With r²SCAN+U, we obtain for fresnoite-type Rb$_2$V$_3$O$_8$ (at 300 K) a lattice thermal conductivity (a) of 1.3 W/(m K), a lattice thermal conductivity (b) of 1.3 W/(m K) and a lattice thermal conductivity (c) of 0.42 W/(m K).